Simulation summary

compound; symmetry; system; measured; theory; remark; result
alpha-elemental magnesium; -; -; melting point = 922 K (approximate); DFT (PBEsol); -; "density of electronic states g(E) within roughly 0.2 eV on either side of the Fermi level 0.407 states/eV per atom; Fermi velocity averaged over the Fermi surface 9.608 10⁵ m/s; m.p. 944.6 K"
ZrGeH3; Cmcm; in the unit cell of ZrPbH3; -; DFT (PBE); -; density of electronic states g(E) within roughly 0.2 eV on either side of the Fermi level 0.210 states/eV per atom
tistarite (dititanium trioxide); -; -; -; LDA (VWN); doubtful; density of electronic states g(E) within roughly 0.2 eV on either side of the Fermi level 0.412 states/eV per atom
TaMoSe4; P-6m2; +2% axial strain in the [11-20] direction; -; PBE+D3(BJ); -; density of electronic states g(E) within roughly 0.2 eV on either side of the Fermi level 0.437 states/eV per atom
BaAl4Si3; P4/mmm; -; -; DFT-LDA; -; density of electronic states g(E) within roughly 0.2 eV on either side of the Fermi level 0.397 states/eV per atom
MoReP2Cl2; P-6m2; at 3 GPa; -; LAK; -; density of electronic states g(E) within roughly 0.2 eV on either side of the Fermi level 0.656 states/eV per atom
CoNi3Ge2Si2; Pm; -2.25% biaxial strain in the (001) plane; -; DFT-LDA; -; density of electronic states g(E) within roughly 0.2 eV on either side of the Fermi level 0.322 states/eV per atom
lanthanum mononitride; Fm-3m; in the unit cell of HoN; -; DFT (PBEsol); -; "density of electronic states g(E) within roughly 0.2 eV on either side of the Fermi level 0.374 states/eV per atom; Fermi velocity averaged over the Fermi surface 6.150 10⁵ m/s; Voigt–Reuss–Hill shear modulus 69.19 GPa; Hill Young's modulus EH 192.2 GPa; elastic tensor component C11 514.1 GPa; elastic tensor component C12 175.8 GPa"
fcc Ca; Fm-3m; at 2 GPa; -; DFT (PBE); -; "density of electronic states g(E) within roughly 0.2 eV on either side of the Fermi level 1.244 states/eV per atom; Fermi velocity averaged over the Fermi surface 3.462 10⁵ m/s; Drude plasma energy ħω_p averaged over directions 3.833 eV; orientationally averaged ρλ figure of merit 12.24 10⁻¹⁶ Ω m²"
NbCu; R-3m; -; -; LAK; -; "density of electronic states g(E) within roughly 0.2 eV on either side of the Fermi level 0.805 states/eV per atom; Fermi velocity averaged over the Fermi surface 5.868 10⁵ m/s"
BaSrRu2O6; Imm2; -; -; AM05; -; "density of electronic states g(E) within roughly 0.2 eV on either side of the Fermi level 0.752 states/eV per atom; spin polarization near the Fermi level 0.69 %; maximum local spin moment 0.757 μB"
HfTaN2; P-6m2; -; -; MS2; -; density of electronic states g(E) within roughly 0.2 eV on either side of the Fermi level 0.322 states/eV per atom